Relaxed structures from a DFT study of a W vacancy near the interface of amorphous Al2O3 on monolayer WSe2

They can include metastable forms and reference structures, such as a clean host or a free molecule. Learned potentials proposed many of the starting structures, and made any amorphous part.

A periodic cell (Al64H8O100Se32W15, charge -3, net moment 1 μB), relaxed in r2SCAN+rVV10:
219
Lattice="13.1978 0 0 0 11.4296 0 0 0 19.3007" pbc="T T T"
Se 5.73 9.541 1.415
Se 8.989 9.512 1.541
Se 3.955 0.856 1.572
Se 7.321 0.925 1.559
Se 2.309 3.685 1.587
Se 5.647 3.672 1.579
Se 8.937 3.795 1.638
Se 3.993 6.488 1.575
Se 7.255 6.61 1.573
Se 12.225 9.52 1.607
Se 0.688 0.873 1.663
Se 10.605 0.953 1.668
Se 12.221 3.835 1.68
Se 0.742 6.675 1.692
Se 10.606 6.663 1.686
Se 2.418 9.417 1.81
W 7.288 8.589 3.15
W 5.612 5.567 3.224
W 5.647 11.387 3.187
W 3.977 2.745 3.255
W 0.662 2.799 3.303
W 7.309 2.787 3.276
W 10.576 2.878 3.326
W 2.402 5.544 3.268
W 8.912 5.696 3.285
W 12.252 5.709 3.338
W 0.641 8.646 3.321
W 10.584 8.583 3.288
W 2.342 11.399 3.317
W 8.917 11.375 3.25
W 12.238 11.374 3.321
Se 5.491 9.388 4.651
Se 4.033 0.858 4.932
Se 7.257 0.871 4.913
Se 10.55 0.916 4.933
Se 5.63 3.706 4.929
Se 3.982 6.518 4.873
Se 0.786 6.658 4.908
Se 7.202 6.685 4.855
Se 8.863 9.465 4.886
Se 0.687 0.921 4.97
Se 2.343 3.683 4.959
Se 8.894 3.804 4.971
Se 12.247 3.803 4.995
Se 10.561 6.669 4.96
Se 2.291 9.522 5.024
Se 12.182 9.505 5.011
H 1.669 10.372 6.919
H 1.376 7.457 7.01
Al 10.531 0.459 7.394
H 9.525 6.24 7.384
H 7.455 8.658 7.423
O 12.251 0.576 7.749
O 9.731 10.291 7.716
O 6.973 9.43 7.76
O 1.459 10.535 7.878
O 1.337 2.274 7.961
O 9.45 5.468 7.953
O 1.321 7.598 7.979
O 9.118 1.146 8.107
O 6.849 6.086 8.131
O 4.221 7.491 8.102
O 11.652 3.281 8.33
O 7.064 3.376 8.298
O 12.143 8.996 8.334
Al 8.058 10.916 8.346
O 6.656 0.519 8.403
O 4.269 1.916 8.395
O 12.035 6.034 8.352
Al 5.339 8.916 8.43
Al 12.905 2.158 8.476
O 4.367 4.707 8.521
O 4.254 10.288 8.616
Al 5.366 3.277 8.659
Al 12.858 7.43 8.714
Al 12.987 10.58 8.673
Al 10.921 4.773 8.81
Al 7.938 4.938 8.792
Al 5.344 6.279 8.856
Al 5.054 0.408 8.991
Al 8.256 2.298 9.045
Al 2.724 7.316 9.012
Al 2.585 1.99 9.054
Al 10.602 9.559 9.067
Al 2.456 10.265 9.356
O 9.301 3.686 9.502
O 5.947 8.015 9.792
O 11.503 10.89 9.842
O 2.3 5.839 9.858
O 9.843 8.265 9.903
O 2.723 0.469 10.017
O 0.776 10.096 10.101
O 8.411 10.484 10.083
Al 3.584 4.594 10.175
O 2.895 8.644 10.2
O 13.128 1.722 10.254
O 2.471 3.164 10.432
O 5.307 3.349 10.502
O 0.087 7.422 10.481
O 7.787 1.736 10.632
O 4.913 5.896 10.624
O 5.109 0.612 10.741
O 7.6 5 10.655
O 10.634 5.489 10.651
Al 0.985 5.968 11.104
Al 8.551 8.949 11.095
Al 11.95 0.653 11.152
Al 9.231 4.394 11.202
O 0.043 4.441 11.26
Al 10.709 7.248 11.284
Al 8.585 0.27 11.437
Al 13.167 9.222 11.411
Al 6.184 1.799 11.506
Al 0.885 2.78 11.489
Al 5.75 7.65 11.465
Al 6.019 4.723 11.557
Al 3.521 0.592 11.663
O 10.248 0.903 11.692
O 11.483 8.801 11.833
O 9.063 7.421 11.939
Al 2.986 8.664 11.984
O 6.903 8.915 12.003
O 10.428 3.447 12.151
Al 11.706 4.7 12.175
O 12.633 10.811 12.322
O 3.616 10.338 12.406
O 7.084 0.419 12.543
O 1.99 6.172 12.48
O 9.081 10.057 12.488
O 1.871 0.957 12.564
O 6.6 3.263 12.63
O 6.432 6.339 12.615
O 4.374 7.771 12.602
O 1.317 8.842 12.568
O 12.558 1.831 12.683
O 11.634 6.434 12.68
O 4.287 1.868 12.805
O 4.506 4.74 12.997
O 1.777 3.424 13.052
O 8.737 5.085 13.136
Al 8.096 6.717 13.136
Al 10.84 9.976 13.117
Al 10.601 1.9 13.232
Al 0.323 0.487 13.509
Al 7.399 9.632 13.585
Al 2.615 5.074 13.697
O 8.731 2.187 13.779
O 12.206 4.265 13.831
Al 4.983 6.448 13.77
Al 2.731 1.93 13.898
Al 5.188 3.18 13.891
Al 7.942 3.746 13.89
O 10.797 0.055 14.091
Al 7.523 0.975 14.142
Al 3.955 10.36 14.14
Al 11.794 7.058 14.304
O 7.907 8.006 14.333
Al 1.186 8.954 14.308
Al 0.465 3.512 14.364
O 10.953 8.67 14.432
O 5.587 9.946 14.626
O 0.509 10.533 14.742
O 6.533 4.28 14.846
O 3.551 6.173 14.8
O 7.951 10.843 14.784
O 3.341 0.438 14.88
O 0.966 1.846 14.874
O 6.145 1.779 14.917
O 3.663 3.184 14.937
O 2.889 9.085 14.856
O 10.981 2.308 14.985
O 1.408 4.865 15.029
O 0.204 7.634 14.956
Al 11.21 4.046 15.336
O 5.827 6.95 15.404
O 11.091 5.93 15.489
Al 10.666 0.65 15.766
O 9.405 4.155 15.919
Al 7.555 7.622 16.067
O 12.786 3.602 16.244
Al 10.57 8.927 16.176
Al 4.39 6.419 16.31
O 8.954 1.19 16.394
Al 5.772 10.122 16.414
Al 8.248 10.893 16.546
O 12.284 0.543 16.56
Al 6.601 4.672 16.55
O 9.403 7.687 16.557
O 9.943 10.47 16.58
Al 0.218 10.58 16.569
Al 3.234 0.499 16.657
Al 6.093 1.744 16.695
Al 0.363 1.886 16.715
Al 3.609 3.446 16.696
Al 0.884 4.781 16.705
Al 9.626 5.908 16.663
Al 3.04 8.953 16.683
O 7.735 5.965 16.818
Al 0.21 7.793 16.794
O 7.197 9.199 16.8
O 12.166 9.052 16.921
Al 8.972 2.805 17.025
O 4.82 4.774 16.958
O 1.356 9.167 17.009
O 4.083 10.373 16.971
O 6.606 0.133 17.066
O 1.539 0.48 17.099
O 4.347 1.858 17.148
O 7.154 3.091 17.245
O 1.971 3.478 17.269
O 3.777 7.595 17.337
O 0.529 6.267 17.452
O 10.351 5.373 18.147
O 10.27 2.792 18.189
O 12.825 2.17 18.422
H 11.823 2.335 18.372
H 10.422 3.746 18.421
H 10.544 5.986 18.865
H 13.191 2.812 19.048

A periodic cell (Al64H8O100Se32W15, charge -1, net moment 1 μB), relaxed in r2SCAN+rVV10:
219
Lattice="13.1978 0 0 0 11.4296 0 0 0 19.3007" pbc="T T T"
Se 7.476 1.15 1.509
Se 2.476 3.924 1.515
Se 5.772 3.924 1.501
Se 7.469 6.818 1.506
Se 5.879 9.712 1.469
Se 9.137 9.716 1.515
Se 0.815 1.113 1.613
Se 4.111 1.066 1.583
Se 10.742 1.137 1.594
Se 9.081 3.991 1.599
Se 12.373 4.006 1.63
Se 0.814 6.864 1.602
Se 10.742 6.854 1.594
Se 12.344 9.728 1.563
Se 2.435 9.688 1.669
Se 4.135 7.073 1.983
W 7.482 8.75 3.139
W 5.865 0.161 3.171
W 9.078 0.177 3.212
W 4.127 3.027 3.224
W 7.415 3.017 3.225
W 2.375 5.713 3.234
W 5.919 5.746 3.197
W 9.081 5.905 3.238
W 10.727 8.764 3.24
W 2.422 0.172 3.262
W 12.361 0.171 3.271
W 0.847 3.023 3.267
W 10.72 3.032 3.265
W 12.367 5.905 3.274
W 0.739 8.797 3.261
Se 4.134 7.089 4.389
Se 5.751 9.657 4.693
Se 0.809 1.134 4.938
Se 4.164 1.065 4.855
Se 7.437 1.118 4.89
Se 10.694 1.121 4.922
Se 5.771 3.949 4.929
Se 9.054 3.984 4.906
Se 12.375 3.982 4.934
Se 0.838 6.852 4.892
Se 7.423 6.875 4.872
Se 10.71 6.857 4.927
Se 2.408 9.697 4.912
Se 9.045 9.694 4.854
Se 12.316 9.716 4.949
Se 2.504 3.926 4.97
H 1.76 10.349 6.9
H 1.339 7.388 7.028
H 9.521 6.174 7.415
O 12.351 0.523 7.705
H 7.437 8.479 7.67
O 6.948 9.31 7.796
O 9.697 10.233 7.786
O 1.483 10.392 7.846
O 1.367 2.278 7.95
O 9.425 5.383 7.953
O 1.285 7.499 7.998
Al 10.625 0.371 8.075
O 6.826 6.059 8.136
O 4.186 7.433 8.1
O 9.083 1.084 8.243
O 6.607 0.426 8.346
O 7.029 3.334 8.324
O 4.252 1.868 8.412
O 11.584 3.131 8.363
O 12.011 5.908 8.378
O 12.109 8.896 8.372
Al 8.016 10.836 8.369
Al 12.944 2.119 8.465
O 4.35 4.668 8.543
Al 5.302 8.864 8.473
O 4.216 10.232 8.631
Al 13.008 10.478 8.573
Al 5.335 3.231 8.703
Al 12.832 7.309 8.742
Al 10.871 4.657 8.839
Al 7.905 4.902 8.813
Al 5.325 6.238 8.894
Al 5.031 0.351 8.995
Al 2.695 7.251 9.039
Al 2.575 1.949 9.079
Al 8.203 2.266 9.112
Al 10.546 9.395 9.072
Al 2.43 10.205 9.375
O 9.263 3.642 9.543
O 11.325 10.974 9.666
O 5.892 7.946 9.824
O 2.279 5.777 9.891
O 9.721 8.149 9.891
O 2.666 0.412 10.02
O 0.691 10.055 10.06
O 8.314 10.421 10.117
O 13.118 1.674 10.245
Al 3.567 4.536 10.211
O 2.842 8.591 10.219
O 2.448 3.107 10.459
O 5.246 3.314 10.538
O 0.079 7.36 10.491
O 5.057 0.559 10.743
O 7.694 1.686 10.67
O 7.551 4.962 10.67
O 10.59 5.433 10.671
O 4.88 5.851 10.659
Al 11.912 0.646 11.149
Al 0.964 5.908 11.134
Al 8.472 8.894 11.123
Al 9.178 4.36 11.249
O 0.015 4.385 11.272
Al 10.638 7.185 11.292
Al 13.135 9.147 11.39
Al 8.508 0.214 11.458
Al 0.866 2.724 11.508
Al 5.696 7.582 11.501
Al 6.098 1.744 11.562
Al 5.983 4.676 11.596
Al 3.471 0.534 11.67
O 10.193 0.849 11.67
O 11.409 8.786 11.715
O 9.024 7.386 11.987
Al 2.938 8.591 12.012
O 6.84 8.855 12.031
O 10.389 3.397 12.167
Al 11.673 4.652 12.178
O 12.575 10.759 12.27
O 3.555 10.281 12.416
O 1.958 6.148 12.513
O 9.02 10.015 12.499
O 7.01 0.358 12.574
O 1.82 0.928 12.56
O 4.329 7.717 12.643
O 1.259 8.799 12.568
O 12.502 1.772 12.665
O 6.554 3.222 12.664
O 6.389 6.282 12.656
O 11.616 6.405 12.668
O 4.258 1.813 12.813
O 4.456 4.696 13.033
O 1.742 3.387 13.076
O 8.695 5.034 13.14
Al 10.784 9.935 13.08
Al 10.545 1.846 13.23
Al 8.051 6.672 13.174
Al 0.265 0.433 13.495
Al 7.319 9.587 13.614
Al 2.582 5.038 13.725
O 8.682 2.131 13.787
O 12.169 4.221 13.836
Al 4.948 6.397 13.816
Al 2.689 1.887 13.907
Al 5.148 3.144 13.925
Al 7.912 3.702 13.93
O 10.757 0.009 14.069
Al 7.464 0.929 14.161
Al 3.899 10.307 14.151
Al 11.762 7.001 14.3
Al 1.135 8.903 14.31
Al 0.431 3.482 14.382
O 7.839 7.963 14.363
O 10.929 8.622 14.386
O 5.531 9.892 14.642
O 0.449 10.482 14.729
O 3.514 6.128 14.843
O 7.886 10.797 14.806
O 3.284 0.388 14.886
O 6.095 1.744 14.942
O 0.9 1.799 14.873
O 6.497 4.252 14.875
O 2.834 9.031 14.869
O 10.933 2.256 14.988
O 3.615 3.136 14.962
O 0.166 7.575 14.964
O 1.361 4.839 15.052
Al 11.159 3.996 15.328
O 11.048 5.88 15.485
O 5.789 6.896 15.47
Al 10.599 0.59 15.751
O 9.338 4.114 15.901
Al 7.514 7.576 16.104
Al 10.52 8.884 16.131
O 12.744 3.553 16.25
O 8.908 1.14 16.413
Al 4.341 6.369 16.357
Al 5.721 10.082 16.426
O 9.363 7.644 16.531
O 12.208 0.471 16.556
Al 6.566 4.64 16.579
O 9.887 10.417 16.556
Al 0.154 10.518 16.56
Al 8.193 10.845 16.563
Al 3.17 0.453 16.662
Al 6.035 1.702 16.717
Al 0.254 1.808 16.688
Al 3.565 3.412 16.722
Al 0.831 4.748 16.723
Al 9.6 5.873 16.675
Al 2.983 8.897 16.695
Al 0.142 7.745 16.792
O 7.142 9.155 16.835
O 7.716 5.918 16.89
O 12.106 9.008 16.9
Al 8.913 2.762 17.015
O 4.787 4.731 17.005
O 1.296 9.109 17.022
O 4.025 10.32 16.984
O 6.551 0.091 17.091
O 1.467 0.438 17.096
O 4.285 1.81 17.169
O 7.103 3.046 17.267
O 1.956 3.525 17.339
O 3.683 7.527 17.388
O 0.336 6.204 17.484
O 10.197 2.81 18.193
O 10.418 5.409 18.159
H 11.726 2.31 18.341
H 11.309 5.759 18.273
O 12.728 2.128 18.407
H 10.376 3.769 18.383
H 13.095 2.836 18.959

A periodic cell (Al64H8O100Se32W15), relaxed in r2SCAN+rVV10:
219
Lattice="13.1978 0 0 0 11.4296 0 0 0 19.3007" pbc="T T T"
Se 7.432 1.149 1.514
Se 2.444 3.928 1.504
Se 5.736 3.933 1.495
Se 7.433 6.814 1.498
Se 5.822 9.703 1.483
Se 9.09 9.714 1.519
Se 0.778 1.124 1.611
Se 4.079 1.079 1.587
Se 10.702 1.136 1.585
Se 9.045 3.993 1.593
Se 12.337 4.008 1.627
Se 0.783 6.861 1.586
Se 10.702 6.861 1.588
Se 12.301 9.73 1.558
Se 2.401 9.697 1.66
Se 4.096 7.064 1.968
W 7.429 8.739 3.142
W 5.824 0.164 3.186
W 9.038 0.178 3.212
W 4.092 3.05 3.226
W 7.374 3.026 3.223
W 2.328 5.708 3.223
W 5.902 5.747 3.198
W 9.044 5.911 3.236
W 10.688 8.764 3.238
W 2.387 0.181 3.26
W 12.322 0.174 3.265
W 0.818 3.036 3.264
W 10.683 3.03 3.259
W 12.332 5.916 3.266
W 0.71 8.803 3.251
Se 4.101 7.103 4.367
Se 5.708 9.667 4.708
Se 0.77 1.143 4.933
Se 4.122 1.083 4.863
Se 7.404 1.129 4.894
Se 10.659 1.123 4.917
Se 5.737 3.959 4.934
Se 9.022 3.985 4.904
Se 12.337 3.989 4.926
Se 0.807 6.852 4.884
Se 7.388 6.87 4.882
Se 10.677 6.861 4.924
Se 2.368 9.701 4.904
Se 9.004 9.694 4.853
Se 12.281 9.717 4.94
Se 2.47 3.941 4.974
H 1.756 10.394 6.916
H 1.365 7.442 7.039
H 9.532 6.209 7.464
O 12.342 0.523 7.699
H 7.437 8.435 7.74
O 6.954 9.278 7.792
O 9.701 10.226 7.784
O 1.373 2.26 7.934
O 9.432 5.386 7.948
O 1.478 10.402 7.855
O 1.298 7.512 8.007
Al 10.623 0.363 8.098
O 6.835 6.057 8.124
O 4.193 7.426 8.097
O 9.081 1.081 8.234
O 6.595 0.389 8.312
O 11.6 3.145 8.346
O 7.04 3.328 8.319
O 4.258 1.862 8.403
O 12.014 5.921 8.353
O 12.115 8.898 8.366
Al 8.014 10.821 8.37
Al 12.949 2.119 8.463
O 4.363 4.66 8.536
Al 5.304 8.859 8.482
O 4.21 10.223 8.622
Al 13.003 10.485 8.587
Al 5.346 3.222 8.709
Al 12.84 7.313 8.745
Al 10.885 4.666 8.839
Al 7.913 4.902 8.814
Al 5.336 6.231 8.894
Al 5.031 0.341 8.989
Al 2.707 7.247 9.049
Al 2.58 1.942 9.074
Al 8.224 2.272 9.115
Al 10.55 9.386 9.072
Al 2.432 10.198 9.383
O 9.279 3.645 9.542
O 11.33 10.969 9.668
O 5.9 7.936 9.826
O 2.284 5.769 9.885
O 9.724 8.138 9.886
O 2.673 0.408 10.018
O 0.696 10.048 10.063
O 8.322 10.413 10.114
O 13.123 1.669 10.239
Al 3.573 4.53 10.205
O 2.852 8.586 10.225
O 2.452 3.102 10.45
O 5.253 3.307 10.537
O 0.086 7.354 10.491
O 5.064 0.55 10.736
O 7.696 1.675 10.656
O 7.559 4.959 10.665
O 10.607 5.434 10.665
O 4.884 5.843 10.655
Al 0.975 5.903 11.136
Al 8.482 8.889 11.127
Al 11.92 0.648 11.157
Al 9.191 4.366 11.249
O 0.027 4.38 11.274
Al 10.65 7.181 11.294
Al 13.141 9.143 11.395
Al 8.515 0.21 11.456
Al 0.877 2.717 11.508
Al 5.707 7.582 11.507
Al 6.102 1.737 11.558
Al 5.989 4.674 11.595
Al 3.479 0.528 11.667
O 10.199 0.851 11.667
O 11.414 8.784 11.709
O 9.035 7.383 11.989
Al 2.945 8.579 12.019
O 6.851 8.853 12.033
O 10.399 3.397 12.167
Al 11.687 4.647 12.182
O 12.581 10.755 12.272
O 3.56 10.276 12.415
O 1.976 6.152 12.509
O 9.03 10.015 12.498
O 7.018 0.358 12.57
O 1.827 0.93 12.556
O 4.343 7.713 12.649
O 1.266 8.795 12.57
O 12.511 1.77 12.661
O 6.562 3.217 12.657
O 6.402 6.278 12.654
O 11.627 6.401 12.669
O 4.27 1.809 12.809
O 4.47 4.694 13.035
O 1.757 3.387 13.076
O 8.707 5.031 13.136
Al 10.794 9.934 13.079
Al 10.553 1.846 13.233
Al 8.062 6.67 13.177
Al 0.274 0.431 13.494
Al 7.329 9.583 13.617
Al 2.598 5.041 13.724
O 8.692 2.129 13.794
O 12.181 4.218 13.84
Al 4.965 6.394 13.821
Al 2.702 1.886 13.903
Al 5.157 3.14 13.924
Al 7.911 3.696 13.907
O 10.764 0.01 14.067
Al 3.91 10.305 14.148
Al 7.47 0.928 14.157
Al 11.777 6.998 14.302
Al 1.145 8.902 14.31
Al 0.448 3.485 14.382
O 7.854 7.961 14.366
O 10.944 8.621 14.385
O 5.541 9.89 14.641
O 0.459 10.48 14.731
O 3.531 6.125 14.848
O 7.894 10.8 14.807
O 3.292 0.387 14.882
O 6.103 1.743 14.94
O 0.904 1.797 14.871
O 6.515 4.249 14.871
O 2.844 9.029 14.87
O 10.949 2.254 14.995
O 3.625 3.133 14.963
O 0.181 7.573 14.968
O 1.375 4.842 15.051
Al 11.177 3.996 15.333
O 11.072 5.882 15.496
O 5.809 6.89 15.475
Al 10.604 0.584 15.749
O 9.373 4.118 15.93
Al 7.53 7.575 16.108
Al 10.533 8.881 16.129
O 12.767 3.552 16.259
O 8.927 1.138 16.43
Al 4.359 6.369 16.361
Al 5.732 10.084 16.424
O 9.378 7.642 16.538
O 12.209 0.458 16.562
Al 6.588 4.641 16.574
O 9.896 10.411 16.555
Al 0.163 10.511 16.56
Al 8.203 10.844 16.563
Al 3.178 0.456 16.656
Al 6.046 1.703 16.715
Al 0.241 1.794 16.671
Al 3.586 3.421 16.722
Al 0.854 4.757 16.724
Al 9.623 5.872 16.687
Al 2.996 8.896 16.692
Al 0.152 7.743 16.792
O 7.151 9.154 16.841
O 7.736 5.917 16.905
O 12.118 9.006 16.904
Al 8.93 2.763 17.024
O 4.813 4.732 17.009
O 1.309 9.107 17.031
O 4.034 10.323 16.985
O 6.562 0.091 17.096
O 1.473 0.445 17.098
O 4.295 1.812 17.172
O 7.118 3.045 17.27
O 1.996 3.576 17.371
O 3.701 7.53 17.394
O 0.338 6.204 17.496
O 10.199 2.821 18.227
O 10.457 5.428 18.179
H 11.37 5.74 18.224
H 11.728 2.321 18.341
O 12.731 2.132 18.408
H 10.385 3.785 18.392
H 13.107 2.877 18.9

A periodic cell (Al64H8O100Se32W15, charge +1, net moment 1 μB), relaxed in r2SCAN+rVV10:
219
Lattice="13.1978 0 0 0 11.4296 0 0 0 19.3007" pbc="T T T"
Se 5.829 9.604 1.409
Se 7.392 1.027 1.513
Se 5.687 3.791 1.516
Se 7.341 6.692 1.509
Se 9.089 9.608 1.5
Se 0.739 1.009 1.614
Se 4.038 0.951 1.575
Se 10.678 1.032 1.587
Se 2.389 3.807 1.556
Se 9.007 3.886 1.584
Se 12.298 3.913 1.636
Se 4.041 6.677 1.621
Se 10.669 6.745 1.588
Se 0.784 6.752 1.638
Se 12.309 9.599 1.587
Se 2.462 9.557 1.707
W 7.378 8.674 3.083
W 5.771 0.053 3.194
W 9.007 0.061 3.205
W 4.049 2.884 3.235
W 7.348 2.916 3.221
W 5.704 5.661 3.195
W 8.996 5.794 3.228
W 10.648 8.636 3.245
W 2.358 0.05 3.254
W 12.296 0.058 3.275
W 0.752 2.916 3.282
W 10.642 2.931 3.263
W 2.411 5.659 3.253
W 12.295 5.801 3.286
W 0.707 8.68 3.312
Se 5.592 9.542 4.665
Se 4.071 6.711 4.776
Se 7.289 6.772 4.818
Se 8.938 9.577 4.848
Se 4.078 0.947 4.881
Se 0.74 1.012 4.947
Se 7.37 1.012 4.884
Se 10.621 1.015 4.914
Se 5.698 3.822 4.918
Se 8.975 3.889 4.911
Se 0.781 6.713 4.923
Se 10.622 6.745 4.933
Se 2.338 9.56 4.947
Se 2.422 3.805 4.962
Se 12.287 3.881 4.951
Se 12.233 9.601 4.955
H 1.766 10.705 6.998
H 1.388 8.295 7.325
H 9.542 6.263 7.508
O 12.341 0.543 7.688
H 7.424 8.438 7.743
O 6.95 9.289 7.765
O 9.705 10.242 7.762
O 1.384 2.224 7.907
O 9.444 5.41 7.939
O 1.469 10.389 7.862
O 1.316 7.591 7.987
Al 10.622 0.379 8.092
O 6.844 6.076 8.106
O 4.21 7.463 8.112
O 9.08 1.1 8.214
O 6.589 0.388 8.277
O 11.621 3.18 8.325
O 7.051 3.345 8.307
O 12.028 5.952 8.331
O 4.267 1.885 8.39
O 12.128 8.928 8.351
Al 8.014 10.833 8.362
Al 12.957 2.139 8.457
O 4.372 4.683 8.521
Al 5.311 8.886 8.499
O 4.205 10.247 8.62
Al 12.987 10.526 8.624
Al 5.356 3.246 8.71
Al 12.856 7.341 8.735
Al 10.902 4.697 8.836
Al 7.922 4.923 8.808
Al 5.348 6.256 8.887
Al 5.036 0.363 8.981
Al 2.717 7.283 9.039
Al 2.591 1.967 9.07
Al 8.242 2.299 9.108
Al 10.552 9.398 9.056
Al 2.441 10.222 9.415
O 9.295 3.666 9.532
O 11.336 10.985 9.657
O 2.259 5.799 9.836
O 5.935 7.956 9.826
O 9.735 8.151 9.874
O 2.677 0.438 10.018
O 0.705 10.055 10.067
O 8.333 10.427 10.099
O 13.128 1.683 10.225
Al 3.562 4.569 10.18
O 2.87 8.608 10.233
O 2.447 3.138 10.427
O 5.261 3.326 10.528
O 0.069 7.367 10.49
O 7.702 1.685 10.635
O 4.876 5.867 10.643
O 5.073 0.569 10.726
O 7.564 4.975 10.652
O 10.621 5.455 10.654
Al 0.975 5.923 11.122
Al 8.49 8.904 11.121
Al 11.926 0.674 11.163
Al 9.202 4.391 11.242
O 0.033 4.397 11.269
Al 10.665 7.2 11.289
Al 8.523 0.226 11.448
Al 13.145 9.154 11.402
Al 6.112 1.757 11.546
Al 0.882 2.735 11.507
Al 5.72 7.609 11.508
Al 5.987 4.695 11.586
Al 3.492 0.548 11.668
O 10.205 0.873 11.659
O 11.417 8.807 11.709
O 9.046 7.399 11.978
Al 2.954 8.585 12.027
O 6.863 8.878 12.033
O 10.408 3.417 12.16
Al 11.696 4.665 12.182
O 12.593 10.777 12.265
O 3.566 10.293 12.409
O 1.837 0.954 12.547
O 2.007 6.164 12.476
O 9.038 10.035 12.489
O 7.028 0.384 12.559
O 12.524 1.792 12.649
O 6.572 3.234 12.645
O 6.415 6.298 12.642
O 1.271 8.803 12.57
O 11.635 6.419 12.669
O 4.36 7.734 12.653
O 4.28 1.829 12.801
O 4.488 4.712 13.03
O 1.77 3.409 13.069
O 8.719 5.049 13.126
Al 10.796 9.951 13.079
Al 10.557 1.868 13.232
Al 8.076 6.688 13.17
Al 0.287 0.451 13.486
Al 7.342 9.597 13.617
Al 2.615 5.064 13.713
O 8.704 2.149 13.794
O 12.193 4.235 13.839
Al 4.984 6.411 13.818
Al 2.714 1.908 13.896
Al 5.168 3.158 13.918
Al 7.914 3.711 13.883
O 10.772 0.031 14.06
Al 7.478 0.947 14.147
Al 3.922 10.325 14.14
Al 11.787 7.016 14.301
Al 1.153 8.923 14.309
Al 0.464 3.509 14.376
O 7.873 7.978 14.364
O 10.955 8.64 14.385
O 5.553 9.908 14.636
O 0.467 10.502 14.726
O 3.547 6.144 14.843
O 7.905 10.821 14.801
O 3.303 0.408 14.872
O 0.912 1.818 14.862
O 6.112 1.76 14.934
O 6.533 4.264 14.864
O 2.854 9.051 14.861
O 10.966 2.271 14.994
O 3.637 3.152 14.96
O 1.388 4.868 15.042
O 0.192 7.592 14.967
Al 11.194 4.014 15.335
O 11.091 5.902 15.501
O 5.831 6.901 15.47
Al 10.614 0.6 15.745
O 9.405 4.137 15.952
Al 7.547 7.59 16.106
Al 10.546 8.898 16.128
O 12.788 3.57 16.263
O 8.943 1.156 16.433
Al 4.378 6.388 16.357
Al 5.743 10.102 16.417
O 9.394 7.659 16.546
Al 3.191 0.48 16.644
O 12.217 0.471 16.564
Al 6.608 4.66 16.566
O 9.906 10.427 16.553
Al 0.173 10.526 16.553
Al 8.215 10.864 16.554
Al 6.06 1.723 16.707
Al 0.244 1.804 16.652
Al 3.605 3.448 16.718
Al 0.876 4.785 16.718
Al 9.644 5.888 16.693
Al 3.009 8.918 16.678
Al 0.164 7.762 16.788
O 7.162 9.172 16.838
O 7.755 5.933 16.91
O 12.13 9.025 16.908
Al 8.949 2.779 17.027
O 4.836 4.753 17.006
O 1.323 9.127 17.029
O 4.045 10.347 16.981
O 6.574 0.11 17.095
O 1.486 0.468 17.091
O 4.309 1.833 17.172
O 7.135 3.062 17.271
O 2.028 3.629 17.386
O 3.722 7.557 17.38
O 0.343 6.224 17.501
O 10.212 2.83 18.248
O 10.489 5.447 18.186
H 11.412 5.74 18.189
H 11.761 2.335 18.348
O 12.764 2.145 18.41
H 10.406 3.795 18.393
H 13.152 2.915 18.85
